Calculations on In2Mg6Ca (space group P4/mmm, #123) with r²SCAN yield a width of the hyperbolic region of 0.00 eV and a mean imaginary part of the interband dielectric function from 800 to 2500 nm of 53.

Calculations on BiAu2Ag (space group P4/mmm, #123) with r²SCAN yield a width of the hyperbolic region of 0.00 eV and a mean imaginary part of the interband dielectric function from 800 to 2500 nm of 40.

Calculations on Al5Ir2Ba (space group Immm, #71) with r²SCAN yield a width of the hyperbolic region of 0.00 eV and a mean imaginary part of the interband dielectric function from 800 to 2500 nm of 23.

With r²SCAN, we obtain for ordered Pd2Sb0.5P0.5 (space group Cmc2_1, #36) a width of the hyperbolic region of 0.00 eV and a mean imaginary part of the interband dielectric function from 800 to 2500 nm of 38.

With r²SCAN, we obtain for NiLuC2 (space group Amm2, #38) a width of the hyperbolic region of 0.78 eV and a mean imaginary part of the interband dielectric function from 800 to 2500 nm of 6.3.

With r²SCAN, we obtain for Ga2Zn3Ca3 (space group Cmcm, #63) a width of the hyperbolic region of 0.00 eV and a mean imaginary part of the interband dielectric function from 800 to 2500 nm of 34.

With r²SCAN, we obtain for In3Ag4Ca2 (space group Cmce, #64) a width of the hyperbolic region of 0.00 eV and a mean imaginary part of the interband dielectric function from 800 to 2500 nm of 48.

With r²SCAN+rVV10, we obtain for YLa4Te5 (space group I4/m, #87) a width of the hyperbolic region of 0.00 eV and a mean imaginary part of the interband dielectric function from 800 to 2500 nm of 4.2.

With r²SCAN, we obtain for Al10Mg2La (space group Fmmm, #69) a width of the hyperbolic region of 0.00 eV and a mean imaginary part of the interband dielectric function from 800 to 2500 nm of 92.

With r²SCAN, we obtain for AlTaPd2 (space group P4/mmm, #123) a width of the hyperbolic region of 0.00 eV and a mean imaginary part of the interband dielectric function from 800 to 2500 nm of 27.

With r²SCAN, we obtain for ZnPtLaCa (space group Amm2, #38) a width of the hyperbolic region of 0.00 eV and a mean imaginary part of the interband dielectric function from 800 to 2500 nm of 49.

Calculations on In2PdSc (space group Cmcm, #63) with r²SCAN yield a width of the hyperbolic region of 0.00 eV and a mean imaginary part of the interband dielectric function from 800 to 2500 nm of 32.

With r²SCAN, we obtain for YSn2Ge (space group P4/mmm) a width of the hyperbolic region of 0.00 eV and a mean imaginary part of the interband dielectric function from 800 to 2500 nm of 53.

With r²SCAN, we obtain for InCd4Sr5 (space group P4/mmm, #123) a width of the hyperbolic region of 0.00 eV and a mean imaginary part of the interband dielectric function from 800 to 2500 nm of 21.

With r²SCAN, we obtain for BiAl2Ga4 (space group C2/m, #12) a width of the hyperbolic region of 0.00 eV and a mean imaginary part of the interband dielectric function from 800 to 2500 nm of 104.

With r²SCAN, we obtain for In7Au2Ba3 (space group R-3m, #166) a width of the hyperbolic region of 0.00 eV and a mean imaginary part of the interband dielectric function from 800 to 2500 nm of 42.

With r²SCAN, we obtain for Nb6MoCo (space group I4/mmm) a width of the hyperbolic region of 0.00 eV and a mean imaginary part of the interband dielectric function from 800 to 2500 nm of 61.

Calculations on ZnIr3La2Ge4 (space group P-4m2, #115) with r²SCAN yield a width of the hyperbolic region of 0.00 eV and a mean imaginary part of the interband dielectric function from 800 to 2500 nm of 38.

Calculations on CaIn2Bi2 (space group I4/mmm) with r²SCAN+rVV10 yield a width of the hyperbolic region of 0.00 eV and a mean imaginary part of the interband dielectric function from 800 to 2500 nm of 27.

With r²SCAN, we obtain for Al3GaNiY (space group Cmcm, #63) a width of the hyperbolic region of 0.00 eV and a mean imaginary part of the interband dielectric function from 800 to 2500 nm of 37.

With r²SCAN, we obtain for Ga3PtSr2 (space group P6_3/mmc, #194) a width of the hyperbolic region of 0.00 eV and a mean imaginary part of the interband dielectric function from 800 to 2500 nm of 34.

With r²SCAN, we obtain for In3Au2La2 (space group C2/m, #12) a width of the hyperbolic region of 0.00 eV and a mean imaginary part of the interband dielectric function from 800 to 2500 nm of 42.

With r²SCAN, we obtain for Au6YCa5 (space group Immm, #71) a width of the hyperbolic region of 0.00 eV and a mean imaginary part of the interband dielectric function from 800 to 2500 nm of 12.

Calculations on Pd5Zr4Mg (space group P4/mmm, #123) with r²SCAN yield a width of the hyperbolic region of 0.00 eV and a mean imaginary part of the interband dielectric function from 800 to 2500 nm of 34.

Calculations on Ga6Pt2Pd (space group P-3m1, #164) with r²SCAN yield a width of the hyperbolic region of 0.00 eV and a mean imaginary part of the interband dielectric function from 800 to 2500 nm of 22.

Calculations on SnAuSr2 (space group P4/mmm, #123) with r²SCAN yield a width of the hyperbolic region of 0.40 eV and a mean imaginary part of the interband dielectric function from 800 to 2500 nm of 17.

Calculations on CuPdTi2 (space group P4/mmm, #123) with r²SCAN yield a width of the hyperbolic region of 0.00 eV and a mean imaginary part of the interband dielectric function from 800 to 2500 nm of 34.

With r²SCAN, we obtain for Sc2MgRh (space group P4/mmm) a width of the hyperbolic region of 0.00 eV and a mean imaginary part of the interband dielectric function from 800 to 2500 nm of 31.

Calculations on RuSc6P2 (space group P-62m, #189) with r²SCAN yield a width of the hyperbolic region of 0.00 eV and a mean imaginary part of the interband dielectric function from 800 to 2500 nm of 32.

With r²SCAN, we obtain for Hf2PS (space group R3m, #160) a width of the hyperbolic region of 0.00 eV and a mean imaginary part of the interband dielectric function from 800 to 2500 nm of 32.

Calculations on Ag4Pt7 (space group C2/m, #12) with r²SCAN yield a width of the hyperbolic region of 0.00 eV and a mean imaginary part of the interband dielectric function from 800 to 2500 nm of 67.

Calculations on Sn3AuY2 (space group Fmmm, #69) with r²SCAN yield a width of the hyperbolic region of 0.00 eV and a mean imaginary part of the interband dielectric function from 800 to 2500 nm of 33.